Computed values

unpassivated a-HfO2 slab without adsorbates, reaction Ru(dmbd)(CO)3 → Ru(dmbd)(CO)2* + CO (Ru(dmbd)(CO)3 = tricarbonyl(2,3-dimethylbutadiene)ruthenium), A = 1.19 nm² per cell by optB88-vdW//r2SCAN+rVV10 (remark: not checked against measurements; one patch of a glass that a learned potential made) -> reaction energy to the adsorbed products, relative to the separated reactants -0.31 eV, ΔE_r for non-interacting reactants going to non-interacting products -0.23 eV, reaction energy for desorption of the gaseous product 0.09 eV